[r2SCAN+rVV10] F/Au(100) with 17.8 F atoms nm⁻² adsorbed on the originally clean surface, surface area of 1.34 nm² per cell (remark: a rebuilt layer, which a real surface needn't reach): mean net Bader charge before modification, lifted surface Au atoms bonded to 4 added F atoms = -0.05 e, mean q_Bader(Au) after modification, lifted surface Au bonded to 4 added F atoms = 1.50 e, mean Au–Au back-bond length before modification (intact bonds, lifted surface Au bonded to 4 added F) = 2.900 Å, ⟨d_Au–Au⟩ of intact back bonds on the modified surface (lifted surface Au bearing 4 added F) = 3.204 Å